When a (110) slab of orthorhombic tridymite (silica) [No. 20] (4.4 Å thick) is calculated with PBE+D3(BJ) (remark: doubtful: it includes the strain energy of another functional's geometry), the E_surf is 0.62 J m-2. In experiments on SiO2 (phase not stated), the mean surface energy is 0.287 J/m² (surface free energy in vacuo).
We ran PBEsol on the neutral Ge vacancy (site 6 of 6) in ordered GeSe0.5Te0.5 [No. 156] (relative to the pure elements, supercell of 36 atoms) and found that its defect formation energy is 0.54 eV.
We ran PBE+D3(BJ) on ordered Sb2S1.5Te1.5 [No. 11] and found that its enthalpy of formation is -0.21 eV atom⁻¹.
When Ga substituting for Pb in ZnPbS2 [No. 186] (1 in every 8 substituted) is calculated with rev-vdW-DF2, the cell length a is 3.872 Å, the lattice constant c is 14.82 Å, the average distance from the dopant site to its 3 nearest neighbors is 2.282 Å and the ΔV/V (per-atom volumes) is -0.198 %.
When the (110) surface of ScHfCo2 [Fm-3m] (8.9 Å film) is calculated with PBE, the E_surf is 1.72 J m-2.
When a free-standing 2D crystal of ε-indium monoselenide (2 layers thick) is calculated with PET-OMat-S+D3(BJ) (machine-learned potential), the energy of cleavage is 0.32 J m-2.
When Mg4Ge2SnSiN8 [No. 1] is calculated with PBE (remark: doubtful), the reciprocal of the direction-averaged inverse hole effective mass is 1.971 m_0.
When Sn4S6TeSe [Cm] is calculated with r2SCAN, the electron band mass is 0.36 m_0.
When ordered RuGe0.5Si0.5 [No. 4] is calculated with PET-MAD-S 1.6 (machine-learned potential), the arithmetic mean of the Voigt and Reuss shear moduli is 69.24 GPa, the VRH-averaged elastic modulus E is 180.9 GPa, the Poisson's ratio (Hill) is 0.307, the aggregate compressional wave velocity VP is 5.214 km/s, the polycrystalline transverse sound velocity is 2.753 km/s and the θD from elastic constants is 382.4 K.
We ran PBEsol on ordered Ta0.5Nb0.5N [No. 164] and found that its D(E) averaged from about 0.2 eV below to about 0.2 eV above EF is 0.286 states/eV per atom and its Fermi velocity averaged over the Fermi surface is 4.374 10⁵ m/s.
When ordered Hf0.75Ti0.25N [No. 139] is calculated with SCAN, the D(E) averaged from about 0.4 eV below to about 0.4 eV above EF is 0.363 states/eV per atom.
We ran AM05 on Bi substituting for Te in a sheet of gallium telluride (1 in every 18 substituted) and found that its E_vac − EF is 4.88 eV.
We ran HSE06 on a free-standing 2D crystal of BiScSn2Sb2Te8 (remark: doubtful) and found that its E_vac − E_CBM is 4.31 eV.
We ran PBE on a neutral Si-on-Ge antisite in Si2CGe [R3m] (28-atom cell, from the pure elements) and found that its defect formation energy is -0.32 eV.
When a (001) slab of B1 titanium carbide (8.7 Å thick) is calculated with LDA (remark: doubtful: it includes the strain energy of another functional's geometry), the E_surf is 2.20 J m-2. In experiments on TiC (Fm-3m), the mean surface energy is 1.19 J/m² (polycrystal).
When a (100) slab of silicon carbide [No. 40] (7.2 Å thick) is calculated with optB86b-vdW, the D(E) averaged from about 0.2 eV below to about 0.2 eV above EF is 0.195 states/eV per atom.
We ran PBEsol+D3(BJ) on a (11-20) slab of ordered Cd0.5Zn0.5Se [No. 156] (8.2 Å thick) (remark: doubtful: it includes the strain energy of another functional's geometry) and found that its E_surf is 0.51 J m-2.
We ran CHGNet 0.3.0 (machine-learned potential) on the (010) surface of Ge2STe [Cm] (9.9 Å film) and found that its E_surf is 0.10 J m-2.
We ran r2SCAN+rVV10 on W2Mo2SeTe7 [Pm] and found that its cell length a is 6.229 Å, its b is 3.473 Å and its lattice constant c is 14.16 Å.
We ran r2SCAN on SnRbCsBr2I4 [No. 8] (remark: doubtful: it includes the strain energy of another functional's geometry) and found that its enthalpy of formation is -1.30 eV atom⁻¹.
When a neutral Ti vacancy in delta-TiH2 [Fm-3m] (48-atom cell) is calculated with LDA, the D(E) averaged from about 0.4 eV below to about 0.4 eV above EF is 0.437 states/eV per atom.
We ran PET-MAD-S 1.6 (machine-learned potential) on a (0001) slab of corundum-type gallium oxide (9.1 Å thick) and found that its E_surf is 1.21 J m-2.
When the neutral P vacancy in boron subphosphide [No. 166] (28 atoms/cell) is calculated with r2SCAN, the calculated largest gap near EF is 0.426 eV and the calculated energy separation between the highest filled and lowest empty states is 0.426 eV. As measured, undoped B6P (boron carbide type, R-3m) has a band gap of 3.3 eV (300 K, indirect, E perpendicular to c, optical absorption).
We ran HSE06@PBE on a free-standing 2D crystal of germanium disulfide [No. 137] (3 layers thick) and found that its calculated minimum direct band gap is 2.505 eV.